Computed values

orthorhombic La<sub>2</sub>AuAg<sub>3</sub> in Pmm2, P = 3 GPa by GGA-PBEsol (remark: without LO-TO splitting) -> highest optical phonon frequency at Γ 172 cm⁻¹
trigonal Pd<sub>9</sub>Mg<sub>2</sub>Zn in P-3m1 by r2SCAN+SOC -> E<sub>f</sub> -0.41 eV per atom
tetragonal PdAuSn<sub>4</sub> in P4/mmm by GGA-PBEsol -> lowest optical phonon frequency at Γ (imaginary shown as negative) 41.75 cm⁻¹, 300 K lattice-scattering resistivity in the basal plane 16.94 μΩ·cm, phonon contribution to the c-axis resistivity at 300 K 15.15 μΩ·cm, electron-phonon coupling constant λ 0.568, electron mean free path at 300 K 7.481 nm
tetragonal Rh<sub>2</sub>MgIn in P4/mmm by PET-OMat-S (machine-learned potential) (remark: without LO-TO splitting) -> highest optical phonon frequency at Γ 294 cm⁻¹
tetragonal YScPt in P4/nmm by GGA-PBEsol -> E<sub>f</sub> -0.89 eV per atom
tetragonal SrAl<sub>2</sub>Te<sub>4</sub> in I422, -2.25% (001) biaxial strain, out-of-plane dimension fixed by HSE06 hybrid DFT -> calculated electronic band gap 2.17 eV
trigonal CsTlZrF<sub>6</sub> in P312 by GGA-PBEsol -> ⟨ε<sub>∞</sub>⟩ 2.215, n<sub>∞</sub> (orientational average) 1.488, linear birefringence (e-ray index minus o-ray index) -0.092
monoclinic LaBrClI in Pm by SevenNet-l3i5 (machine-learned potential) -> lowest optical phonon frequency at Γ (imaginary shown as negative) 49.75 cm⁻¹